Calculated properties

Hf6NiSi3 (Amm2)
functional: r²SCAN
D_calc: 11.29 g/cm³
E_hull (compound itself excluded from the hull): 77 meV/atom
atomisation energy per atom: 6.39 eV/atom
Fermi-level density of states: 0.75 per eV per atom

trigonal Be₂EuP₂ (P3̄m1)
functional: r²SCAN
D_calc: 4.63 g/cm³
E_hull (compound itself excluded from the hull): -85 meV/atom
atomisation energy per atom: 4.16 eV/atom
Fermi-level density of states: 0.21 per eV per atom

cubic Nb₃Sb₂Te₅ (I4̄3m)
functional: r²SCAN
D_calc: 7.96 g/cm³
E_hull (compound itself excluded from the hull): 6 meV/atom
atomisation energy per atom: 4.04 eV/atom

hexagonal N₄NiV₅ (P6̄m2)
functional: GGA-PBE
D_calc: 6.49 g/cm³
E_hull (compound itself excluded from the hull): 125 meV/atom
atomisation energy per atom: 6.16 eV/atom
Fermi-level density of states: 0.82 per eV per atom